With DFT-PBEsol, we obtain for SeTe3Zr2 [No. 8] a volume per atom of 24.4 Å³ per atom.